Computed values

Calculations on orthorhombic Cu₄In₄Se₇S (Imm2) with DFT-HSE06 yield a calculated bandgap of 0.8 eV.
With DFT-PBEsol, we obtain for Li2BaGeO4 (I-42m) an ε_s of 10.